* rutile (TiO$_{2}$), under biaxial strain of -3% in the (001) plane: PW91 hole mass (harmonic mean over directions) 1.855 m_e, energy relative to the unstrained cell 22.04 meV/atom, mean in-plane stress, positive in tension -11.37 GPa; vs measured: unstrained TiO2 (anatase, I41/amd): hole mass = 0.8 m_e (298 K)
* trigonal Ge$_{2}$SbGaS$_{5}$ [P3m1]: r²SCAN+rVV10 (remark: doubtful: the gap is so narrow that the bands may be inverted) hole mass (harmonic mean over directions) 0.484 m_e
* trigonal Mg$_{3}$CdZn$_{2}$Se$_{6}$ [P3m1], +1.12% shear deformation between [1$\bar{1}$00] and [0001]: GGA-PBE hole mass (harmonic mean over directions) 0.451 m_e, energy relative to the unstrained cell 0.159 meV/atom, shear stress 0.170 GPa
* rhombohedral ordered Cd$_{0.5}$Zn$_{0.5}$SnO$_{3}$ [R3], uniaxial [0001] strain of +1.5%: GGA-PBEsol hole mass (harmonic mean over directions) 2.387 m_e, energy relative to the unstrained cell 1.104 meV/atom, uniaxial stress, positive in tension 2.123 GPa
* tetragonal SrAl$_{2}$ZrO$_{6}$ [I$\bar{4}$2m]: mBJ hole mass (harmonic mean over directions) 1.196 m_e
* rhombohedral ordered Mg$_{0.375}$Zn$_{0.625}$Se$_{0.25}$Te$_{0.75}$ [R3m]: LDA hole mass (harmonic mean over directions) 0.291 m_e
* ordered MoS$_{1.5}$Te$_{0.5}$, 2D slab: GLLB-SC hole mass (harmonic mean over directions) 1.514 m_e
* rhombohedral ordered Sc$_{0.4}$In$_{0.2}$Al$_{0.4}$N [R3m]: GGA-PBE hole mass (harmonic mean over directions) 0.628 m_e
* monoclinic ordered Sn$_{0.75}$Ge$_{0.25}$O [Cm], at 8 GPa: LDA hole mass (harmonic mean over directions) 0.882 m_e
* Ge2N2O [Imm2], +3% uniaxial strain along [010], other dimensions held: GGA-PBE hole mass (harmonic mean over directions) 1.331 m_e, energy relative to the unstrained cell 6.469 meV/atom, uniaxial stress, positive in tension 4.959 GPa
* Ga2AlN3 [P3m1], -2% uniaxial strain along [11-20]: GGA-PBEsol hole mass (harmonic mean over directions) 0.596 m_e, energy relative to the unstrained cell 4.329 meV/atom, uniaxial stress, positive in tension -6.217 GPa
* orthorhombic Ge$_{3}$HfO$_{8}$ [Immm]: GGA-PBE hole mass (harmonic mean over directions) 1.616 m_e
* cubic ScF$_{3}$: GGA-PBE (remark: doubtful) hole mass (harmonic mean over directions) 3.462 m_e
* orthorhombic SnSi$_{2}$Ge$_{3}$ [Imm2]: GGA-PBE (remark: doubtful: the gap is so narrow that the bands may be inverted) hole mass (harmonic mean over directions) 0.049 m_e
* B1 KCl: SCAN hole mass (harmonic mean over directions) 1.679 m_e
* tetragonal ordered Sn$_{0.5}$Ge$_{0.5}$S [P4mm]: GGA-PBE (remark: doubtful: the gap is so narrow that the bands may be inverted) hole mass (harmonic mean over directions) 0.402 m_e